Calculated properties

* Sn₃InAu₄Sr₂ (space group C222, #21), gallium-for-gold substitution (Ga_Au) (site 2 of 3), 1 in 12: r²SCAN unit cell dimension a 6.562 Å, unit cell dimension b 6.572 Å, c-axis length 11.55 Å, mean dopant-site bond length (CN = 4) 2.782 Å, change in average atomic volume -0.090 %
* Ca2SnO4 (space group Pbam), C substituting for O (5-fold site), 1 in 32: r²SCAN unit cell dimension a 5.751 Å, unit cell dimension b 9.771 Å, c-axis length 3.278 Å, mean separation between the doped site and its nearest neighbour (NN) 2.104 Å, change in average atomic volume 1.073 %